With SevenNet-0 (machine-learned potential), we obtain for ordered Mg0.4Zn0.6O [I-4m2, tetragonal] (remark: without LO-TO splitting) a highest zone-center phonon frequency of 594 cm⁻¹.

Calculations on ordered Mg0.5Zn0.5 [Pm-3m, cubic] (P = 2.5 GPa) with PBEsol (remark: without LO-TO splitting) yield a highest zone-center phonon frequency of 231 cm⁻¹.

Calculations on PtNi3Al4 [P4/mmm, tetragonal] (under uniaxial strain of -1.5% in the [110] direction) with SevenNet-0 (machine-learned potential) yield an energy relative to the unstrained cell of 0.883 meV/atom and a uniaxial stress, positive in tension of -1.503 GPa.

With PET-OMat-S (machine-learned potential), we obtain for BaCaMg4P4 [P2/m, monoclinic] a bulk modulus of 53 GPa.